Computed values

With HSE06-D3(BJ)//r2SCAN+rVV10, we obtain for the reaction [C4H12NSi]* + Ru(PhEt)(Et-chd) → [C4H12NSi]Ru(PhEt)* + Et-chd (Ru(PhEt)(Et-chd) = (1-ethyl-1,4-cyclohexadiene)(ethylbenzene)ruthenium) at a full inhibitor layer of bis(dimethylamino)dimethylsilane (bound by SiMe2(NMe2)2 + H* → SiC4H12N* + C2H7N; 0.7 per nm²) on methyl-terminated amorphous SiO2 with residual OH (2.8 Si-CH3 and 1.4 OH per nm²), a model of SiOCH (supercell area of 1.45 nm²) (remark: not checked against measurements; one patch of a glass that a learned potential made; other bonds change too; the slab may have a lower form) a reaction energy to the fully separated products, referenced to the separated reactants of 1.72 eV.
With PBE0-D3(BJ) on r2SCAN+rVV10 geometries, we obtain for the reaction Si-N + H2 → Si-H + H-N of one molecule with one Si-N bond in a-SiOCN containing 11 at.% H (Si40O40N18C10H14 cell) (at a representative 1.77 Å Si–N bond, attacked Si coordinated by 1 O, 2 N and 1 C, leaving N by 3 Si at 107° and 122° to the bond) (remark: the same calculation in r2SCAN+rVV10 missed its lab check on reaction energies; the glass is a bond-switching model; the attacked bond doesn't fully break) an overall reaction energy from the free gas molecule and guest-free glass to the product (negative if downhill) of 1.25 eV.
With optB88-vdW//rev-vdW-DF2, we obtain for the surface reaction CH2NH2* → CH2NH* + H* on the Si-terminated MnP-type RhSi(011) surface (axes b < a < c) (remark: not checked against measurements) a ΔrE for separately adsorbed species of 0.14 eV.
With RPBE//rev-vdW-DF2, we obtain for the reaction RuH(PF3)* → RuH* + PF3* on Ru(0001) (remark: this method puts whole depositions too far uphill; a bond is so stretched that an adsorbate may be little more than its pieces; a ligand is bound by another atom than usual) a ΔrE for separately adsorbed species of -0.07 eV.
Calculations on the reaction Al(CH3)2(Cp)* → Al(CH3)2* + (Cp)* on Al-terminated γ-TiAl(110) with r2SCAN+rVV10//rev-vdW-DF2 (remark: this method puts whole depositions too far uphill; the slab's lower magnetic state isn't used) yield a ΔrE for separately adsorbed species of 0.07 eV.
Calculations on the formation of adsorbed cyclopentadiene and H* from cyclo[CH2CH2CHCHCH]* on Ni(111) with RPBE//rev-vdW-DF2 (remark: not checked against measurements) yield a ΔrE for separately adsorbed species of -0.08 eV.
Calculations on the reaction Hf(NEtMe)4 → Hf(NEtMe)3* + NEtMe* (Hf(NEtMe)4 = tetrakis(ethylmethylamido)hafnium) on W(110), with half a layer of O in threefold hollows (2×1) (1.13 nm² cell) with optB88-vdW//r2SCAN+rVV10 (remark: not checked against measurements) yield a reaction energy from the separated reactants to the adsorbed products of -3.19 eV.
Calculations on the conversion of adsorbed Rh(C2H5)(PF3)2 and adsorbed hydrogen into adsorbed Rh(PF3)2 and adsorbed C2H6 on Rh(111) with r2SCAN+rVV10//rev-vdW-DF2 (remark: this method puts whole depositions too far uphill; the slab's lower magnetic state isn't used) yield a ΔrE for separately adsorbed species of 0.28 eV.
Calculations on loss of one H atom from adsorbed CH3NHCH to the surface, forming CH3NHC* and H*, on Si-terminated CoSi2(111) with r2SCAN+rVV10//rev-vdW-DF2 (remark: not checked against measurements) yield a ΔrE for separately adsorbed species of -0.06 eV.
With RPBE//rev-vdW-DF2, we obtain for dissociation of adsorbed SiCl2CH2CHCH2 into adsorbed SiClCH2CHCH2 and an adsorbed Cl atom on Si-terminated PtSi(011) (axes b < a < c) (remark: not checked against measurements) a ΔrE for separately adsorbed species of -0.62 eV.
Calculations on the reaction BN* → B* + N* on Si-terminated IrSi(011) (axes b < a < c) with optB88-vdW//rev-vdW-DF2 (remark: not checked against measurements) yield a ΔrE for separately adsorbed species of 2.23 eV.
With RPBE//rev-vdW-DF2, we obtain for Al–H bond scission of AlH* to Al* + H* over Co(0001) (remark: this method puts whole depositions too far uphill) a ΔrE for separately adsorbed species of 0.09 eV.
With RPBE//rev-vdW-DF2, we obtain for the reaction CCHCHCHCHCC* + O* → CCHCHCCHCC* + OH* on Mo(110) (remark: not checked against measurements) a ΔrE for separately adsorbed species of 0.85 eV.
With rev-vdW-DF2, we obtain for the elementary step *SiI3N(C(CH3)(NCH(CH3)2))(CH(CH3)2) → *SiI3 + *iPr-amd on the Si termination of NiSi2(111) (iPr-amd: N,N'-diisopropylacetamidinate) (remark: not checked against measurements; a lower, chelated state may have been missed) a ΔrE for separately adsorbed species of -1.79 eV.
Calculations on the reaction Al-O + CH3OH → Al-OCH3 + H-O of one molecule with one Al-O bond in amorphous Al2O3 (at one 1.81 Å bond picked as typical, with the attacked Al bonded to 4 O, and the leaving O to 4 Al at angles of 105°, 106° and 109° to the bond) with PBE0-D3(BJ) on r2SCAN+rVV10 geometries (remark: the same calculation in r2SCAN+rVV10 missed its lab check on reaction energies; a learned potential made the glass; other bonds change too; the search is unsure in glasses with a metal; includes a lasting rearrangement of the glass) yield an overall reaction energy from the free gas molecule and guest-free glass to the product (negative if downhill) of 4.07 eV.
With HSE06-D3(BJ)//r2SCAN+rVV10 with a CCSD(T) cluster correction, we obtain for the reaction Si2H6(g) → Si2H5* + H* (dissociative adsorption) at the two atoms of the upper terrace's last dimer (bare Si and bare Si) on Si(001)-(2×1):H surface with SB steps of the rebonded type, bare only at the reaction site (surface supercell of 4.73 nm²) (remark: not checked against measurements; a bare dimer is flat rather than buckled in some state) a reaction energy relative to the separated reactants of -2.37 eV.
With r2SCAN+rVV10//rev-vdW-DF2, we obtain for the reaction C6H6* → CHCHCHCHCHCH* on Cu(111) (remark: not checked against measurements) a ΔrE for separately adsorbed species of 1.56 eV.
With ωB97M-V//r2SCAN+rVV10 with a CCSD(T) cluster correction, we obtain for the reaction O-H* + Si2H6 → O-SiH2(SiH3)* + H2 on amorphous Si2N2O with 1.7 NH2, 3.4 OH and 3.4 NH per nm² (1.18 nm² cell) (remark: not checked against measurements; its edge-sharing tetrahedra may be unusually reactive; one patch of a glass that a learned potential made; the slab has a lower form) a reaction energy from the separated reactants to the adsorbed products of -1.03 eV and a reaction energy to the fully separated products, referenced to the separated reactants of -1.05 eV.
Calculations on the reaction Si-F + H2O → Si-OH + HF of one molecule with one Si-F bond in fluorosilicate glass (SiOF) with 7 atomic percent fluorine (model composition Si36F8O68) (at one 1.58 Å Si–F bond selected for a low transition-state energy, attacked Si coordinated by 1 F and 3 O, leaving F by 1 Si) with r2SCAN on r2SCAN+rVV10 geometries (remark: the same calculation in r2SCAN+rVV10 missed its lab check on reaction energies; the glass is a bond-switching model) yield a reaction energy (relative to the gas-phase molecule and pristine glass, by-product in the gas phase, negative if exothermic) of 0.34 eV.
With RPBE//rev-vdW-DF2, we obtain for the reaction Hhfac* → hfac* + H* on Ir(111) (Hhfac: hexafluoroacetylacetone (enol), hfac: hexafluoroacetylacetonate) (remark: not checked against measurements) a ΔrE for separately adsorbed species of 0.08 eV.
Calculations on the etch step *PtF2 + *F → PtF3(g) (the Pt is an adatom, and takes F from the terrace) on Pt(111) with 3.7 F/nm² on the terrace (cell area 1.07 nm²) with r2SCAN+rVV10 (remark: not checked against measurements; its electronic state is in doubt) yield a surface reaction energy before product desorption of -0.22 eV.
With r2SCAN+rVV10//rev-vdW-DF2, we obtain for NO(ads) → N(ads) + O(ads) on δ-Ni2Si(100) (Ni-terminated, cell axes b < a < c) (remark: not checked against measurements) a ΔrE for separately adsorbed species of -1.70 eV.
Calculations on the reaction O-H* + HfCp(NMe2)3 → O-Hf(C5H5)(NMe2)2* + HNMe2 (HfCp(NMe2)3 = (cyclopentadienyl)tris(dimethylamido)hafnium) on OH-terminated amorphous HfO2 (6.7 OH nm⁻²) (supercell area of 1.19 nm²) with HSE06-D3(BJ)//r2SCAN+rVV10 (remark: not checked against measurements; one patch of a glass that a learned potential made) yield a reaction energy from the separated reactants to the adsorbed products of -2.47 eV, a reaction energy to the fully separated products, referenced to the separated reactants of -1.87 eV, a ΔE, separated reactants → separated products, annealed surface of -2.09 eV and a by-product desorption energy of 0.60 eV.
With rev-vdW-DF2, we obtain for the conversion of adsorbed Co(tmeda)Cl2 and adsorbed AlCl2 to adsorbed Co(tmeda)Cl and adsorbed AlCl3 on the Al/Co termination of CoAl(110) (tmeda: tetramethylethylenediamine) (remark: this method puts whole depositions too far uphill) a ΔrE for separately adsorbed species of -0.57 eV.